First-principles data

* ZnNi3La4 (Pmm2): r2SCAN meta-GGA shear modulus 8.3 GPa, Young's modulus 23.5 GPa, Poisson ratio 0.42, density 6.90 g/cm³, hydrostatic bulk modulus 49.7 GPa, universal anisotropy index 1.9
* Ga2Mg2Ca2Sr (R-3m): r2SCAN meta-GGA shear modulus 24.3 GPa, Young's modulus 57.6 GPa, Poisson ratio 0.19, density 2.97 g/cm³, hydrostatic bulk modulus 29.5 GPa, universal anisotropy index 0.32
* Hf3TiSb2P2 (P3m1): r2SCAN meta-GGA shear modulus 74.8 GPa, Young's modulus 187 GPa, Poisson ratio 0.25, density 9.26 g/cm³, hydrostatic bulk modulus 125 GPa, universal anisotropy index 0.76
* GaTi4SiN2 (P-6m2): r2SCAN meta-GGA shear modulus 119 GPa, Young's modulus 292 GPa, Poisson ratio 0.23, density 5.23 g/cm³, hydrostatic bulk modulus 181 GPa, universal anisotropy index 0.15
* Ru4NbTi3 (Pmmm): r2SCAN meta-GGA shear modulus 112 GPa, Young's modulus 291 GPa, Poisson ratio 0.29, density 9.01 g/cm³, hydrostatic bulk modulus 236 GPa, universal anisotropy index 0.27
* V4GaSn (P4/mmm): r2SCAN meta-GGA shear modulus 89.0 GPa, Young's modulus 214 GPa, Poisson ratio 0.20, density 7.13 g/cm³, hydrostatic bulk modulus 118 GPa, universal anisotropy index 0.25
* BiBaO2F (P21/m): r2SCAN meta-GGA shear modulus 15.6 GPa, Young's modulus 40.6 GPa, Poisson ratio 0.30, density 6.05 g/cm³, hydrostatic bulk modulus 29.4 GPa, universal anisotropy index 1.9
* Ba3Co(CN)3 (P63/m): r2SCAN meta-GGA shear modulus 25.2 GPa, Young's modulus 65.6 GPa, Poisson ratio 0.30, density 4.43 g/cm³, hydrostatic bulk modulus 55.6 GPa, universal anisotropy index 1.0
* AlCo2Ge (P4/mmm): r2SCAN meta-GGA shear modulus 96.7 GPa, Young's modulus 249 GPa, Poisson ratio 0.29, density 7.83 g/cm³, hydrostatic bulk modulus 195 GPa, universal anisotropy index 0.17
* Sn2AgTeS3 (R-3m): r2SCAN+rVV10 shear modulus 16.8 GPa, Young's modulus 45.2 GPa, Poisson ratio 0.35, density 5.25 g/cm³, hydrostatic bulk modulus 44.4 GPa, universal anisotropy index 2.1
* Ir2MgSr2 (Immm): r2SCAN meta-GGA shear modulus 26.1 GPa, Young's modulus 69.4 GPa, Poisson ratio 0.33, density 8.09 g/cm³, hydrostatic bulk modulus 67.4 GPa, universal anisotropy index 1.5
* Sr2IrPdAl4 (Amm2): r2SCAN meta-GGA shear modulus 36.5 GPa, Young's modulus 91.3 GPa, Poisson ratio 0.25, density 5.40 g/cm³, hydrostatic bulk modulus 57.6 GPa, universal anisotropy index 0.84